First-principles data

clean (001) face of HfO2 in the monoclinic phase, surface Hf atom (bonded to 5 O, and to S of the adsorbate; 0.8 Å below the adsorbate-free surface's top heavy atom) beside reacted EtSH (split into C2H5S (on Hf) and H (on O)), coverage 0.95 per nm²
functional: r2SCAN on r2SCAN+rVV10 geometries
remark: the surface is metastable, as it has a lower form; other products may be lower
atoms-in-molecules (AIM) charge on Hf in the ground state: 2.57 e
Bader charge of Hf with the core hole (hole charge included): 2.65 e

oxidative addition reaction Mo(C6H6)(CO)2 + SiH4 → MoH(C6H6)(SiH3)(CO)2 in the gas phase
functional: ωB97M-V//ωB97X-D3(BJ)
remark: this method missed its lab check on transition metals' reaction enthalpies; the bond is only partly broken in the product
reaction enthalpy ΔHr (298 K): -128.8 kJ mol⁻¹
ΔG_rxn (100 °C, 1 bar): -73.8 kJ mol⁻¹
ΔG_rxn (200 °C, 1 bar): -59.0 kJ mol⁻¹
ΔG_rxn (300 °C, 1 bar): -44.3 kJ mol⁻¹
ΔG_rxn (400 °C, 1 bar): -29.8 kJ mol⁻¹

aqueous half-reaction [RuF2(OH)3(H2O)]⁻ + e⁻ ⇌ [RuF2(OH)3(H2O)]²⁻
functional: PBE0-D3(BJ)/SMD//B3LYP-D4 with no outer waters and a literature proton hydration energy
remark: the same calculation in ωB97M-V/SMD missed its lab check; the method's mean absolute error on like measurements is 0.38 V
standard half-cell reduction potential versus SHE: -0.61 V

sodium–gallium neutral-atom pair in isolation, lowest electronic state found, relative to the separate atoms
functional: scalar-relativistic ωB97M-V
remark: not checked against measurements
V(r = 0.45 Å): 927.3 eV
V(r = 0.5 Å): 682.9 eV
V(r = 0.6 Å): 396.0 eV
V(r = 0.7 Å): 243.9 eV
V(r = 0.8 Å): 147.5 eV
V(r = 0.9 Å): 89.17 eV

hexagonal La2O3 (P-3m1), In migration by the interstitial mechanism, path: the lowest for long-range travel within one plane, charge +1
functional: HSE06
remark: a rival form or path lies close; not checked against measurements
lowest principal value of the elastic dipole difference, saddle point minus orientation-averaged ground state (positive = expansive): -1.0 eV
intermediate principal value of the saddle-point elastic dipole tensor relative to the orientation-averaged ground state (positive = expansive): 9.7 eV
max. principal value of the migration dipole tensor, transition state minus orientational average of the ground state (> 0 for expansion): 19.4 eV

monoclinic P21/c ZrO2 doped with 6.25% Si on the cation sites, clamped to the polar phase's (001) plane at 0% biaxial strain, in its own lowest orientation, one quasi-random Zr30Si2O64 cell
functional: r2SCAN+rVV10
remark: not checked against measurements
min(apc, bpc, cpc): 5.049 Å
middle pseudocubic lattice parameter: 5.306 Å
longest pseudocubic axis: 5.374 Å

cubic PdAl(110) slab (P213), outer planes as cut: Al/AlPd/Pd/Pd at depths of 0.0/0.7/1.4/1.7 Å
functional: rev-vdW-DF2
remark: not checked against measurements
work function: 4.70 eV

aqueous conversion of [NbO(C4H4O6)(OH)2]⁻ (distorted octahedral, singlet, ligand bound by 1 alcohol OH and 2 carboxyl O, protonated at alcohol O and coordinated alcohol O) to [NbO(C4H3O6)(OH)(H2O)]⁻ (octahedral, singlet, ligand bound by 1 alcohol O and 2 carboxyl O, protonated at alcohol O), balanced by liquid water; ligand, in any protonation state: L-tartrate
functional: ωB97M-V/SMD//B3LYP-D4 with no outer waters
remark: not checked against measurements
standard Gibbs energy change at 25 °C: 8.8 kJ mol⁻¹